Calculated properties

Crystal	Symmetry	Functional	Remark	Maximum zone-center phonon frequency (no LO-TO splitting) [1/cm]
PtPd5Ag4	P4/mmm	EAM (force field)	without LO-TO splitting	195
ScIrGa	Pnma	PET-MAD-S 1.6 (machine-learned potential)	without LO-TO splitting	258
Rb<sub>3</sub>RhH<sub>6</sub>	Fm-3m	GGA-PBEsol	without LO-TO splitting	1917
BaRhPdSb<sub>2</sub>	P4/nmm	PET-MAD-S 1.6 (machine-learned potential)	without LO-TO splitting	200
LaSc2Al2	P4/mbm	SevenNet-l3i5 (machine-learned potential)	without LO-TO splitting	302
VMo<sub>11</sub>	Immm	GGA-PBEsol	without LO-TO splitting	270
ordered Ga<sub>0.2</sub>Al<sub>0.8</sub>P<sub>0.4</sub>As<sub>0.6</sub>	R3m	GGA-PBEsol	without LO-TO splitting	438
Pt<sub>2</sub>NiZn	I4/mmm	MACE-MPA-0 (machine-learned potential)	without LO-TO splitting	203
La<sub>4</sub>SbSe<sub>2</sub>S	Imma	GGA-PBEsol	without LO-TO splitting	223
Ti<sub>2</sub>NbSi<sub>6</sub>	C222	GGA-PBEsol	without LO-TO splitting	403
MgYPt2	Fm-3m	GGA-PBEsol	without LO-TO splitting	245
Ta<sub>2</sub>SnSe<sub>4</sub>	Imm2	GGA-PBEsol	without LO-TO splitting	265